Q: What does r²SCAN give for orthorhombic Mg2Sn2YZn [Pmc21, no. 26]?
A: The states at the Fermi level per eV per atom of its element (Y 4d) is 0.86, the states at the Fermi level per eV per atom of its element (Zn 3d) is 0.007, the states at the Fermi level per eV per atom of its element (Sn 5s) is 0.024 and the states at the Fermi level per eV per atom of its element (Sn 5p) is 0.21.

Q: What does r2SCAN+rVV10 give for the 121Sb Mössbauer spectrum of Sr6Bi3Sb [P21/c]?
A: The isomer shift against InSb (Sb) is 1.33 mm/s, the quadrupole coupling (Sb) is -3.39 mm/s, the field gradient Vzz (Sb) is 7.72 ×10²¹ V/m² and the field gradient's asymmetry (Sb) is 0.79.

Task: estimate the r²SCAN result for trigonal Cu2Ge2MgSr [P-3m1, no. 164].
Answer: electrons per atom (filled shells, Cu 3d) 9.7, band centre from the Fermi level (filled shells, Cu 3d) -3.40 eV, electrons per atom (filled shells, Ge 4s) 1.7, band centre from the Fermi level (filled shells, Ge 4s) -8.64 eV, electrons per atom (filled shells, Ge 4p) 3.8 and band centre from the Fermi level (filled shells, Ge 4p) -2.68 eV

Q: What does r2SCAN+U+rVV10 shifted to the HSE06 gap give for triclinic BaBr8Fe2Tl [P1, no. 1]?
A: The refractive index at 589 nm (at 33° from b) is 2.04, the refractive index at 589 nm (at 44° from c) is 2.07 and the refractive index at 589 nm (at 27° from a) is 2.21.

Task: estimate the r²SCAN result for Sc2Pt3Al9 [C2/c].
Answer: states at Fermi level with spin-orbit coupling 0.27 per eV per atom and cohesive energy with spin-orbit coupling 4.85 eV/atom

Q: What does HSE06 give for rhombohedral Cl6Li2SrV [R3, no. 146]?
A: The calculated band gap is 4.46 eV.

Q: What does r²SCAN give for monoclinic Ca3Ni2Si4 [C2/m, no. 12]?
A: The calculated band gap is 0.00 eV.

Q: What does r²SCAN give for tetragonal AgAu5Ca2Pd2 [P4/mbm, no. 127]?
A: The mean interband ε2 from 800 to 2500 nm is 35.

Task: estimate the r2SCAN+U shifted to the HSE06 gap result for monoclinic Li2O4TiV [P2/m, no. 10].
Answer: refractive index at 589 nm (at 3° from a) 3.79, refractive index at 589 nm (nearly perpendicular to the ab plane) 2.08 and refractive index at 589 nm (along b) 3.29

Q: What does r2SCAN+U give for monoclinic CuO6SnTe [C2/c, no. 15]?
A: The calculated band gap is 1.79 eV.

Task: estimate the r2SCAN shifted to the HSE06 gap result for rhombohedral B2K2O6Zr [R-3m, no. 166].
Answer: onset of direct absorption at 1 per μm 6.26 eV, calculated onset above band gap 0.96 eV, onset of direct absorption at 10 per μm 6.47 eV, direct absorption at 589 nm 0.00 per μm and efficiency of an ideal solar cell 0.5 μm thick by direct absorption 0.0 %

Task: estimate the r²SCAN result for tetragonal Ge2PdYZn [I-4m2, no. 119].
Answer: wavelength (dip in reflectance) 520 nm and reflectance (dip in reflectance) 44 %

Task: estimate the r²SCAN result for tetragonal Mg4SbSn [P4/mmm, no. 123].
Answer: plasma frequency 4.86 eV, rms Fermi velocity 7.68 ×10⁵ m/s, resistivity times mean free path 16.6 ×10⁻¹⁶ Ω m², lowest plasma frequency 4.69 eV, highest plasma frequency 4.94 eV and resistivity times mean free path along best axis 16.0 ×10⁻¹⁶ Ω m²

Q: What does r²SCAN give for orthorhombic BaInSr2 [Immm, no. 71]?
A: The reflectance (450 nm) is 43 %, the reflectance (550 nm) is 50 %, the reflectance (633 nm) is 56 % and the reflectance (650 nm) is 57 %.

Task: estimate the r²SCAN result for LiScSe2 [R-3m].
Answer: mean electron mass 0.61 electron masses

Q: What does r2SCAN+rVV10 give for trigonal BrI3Sn2 [P-3m1, no. 164]?
A: The field gradient Vzz (I) is 3.74 ×10²¹ V/m², the field gradient's asymmetry (I) is 0.41, the quadrupole coupling size (I) is 62.3 MHz, the highest NQR line (I) is 18.1 MHz, the field gradient Vzz (Br) is -3.02 ×10²¹ V/m² and the field gradient's asymmetry (Br) is 0.00.